First-principles data

r2SCAN+D3(BJ) run on S1 Se3 Sn2 (P-3m1, no. 164), +0.5% biaxial strain in the (0001) plane finished: atomic volume = 25.6 Å³ per atom
revPBE run on Cd4 S2 Se1 Te1 (Cm, no. 8) finished: atomic volume = 30.4 Å³ per atom
PET-OMat-S (machine-learned potential) run on Cd1 O2 Zn1 (Pmc21, no. 26), +1.5% biaxial strain in the (010) plane finished: atomic volume = 14.7 Å³ per atom
DFT (PBEsol) run on PtCo3Si4 (R3) finished: atomic volume = 11.5 Å³ per atom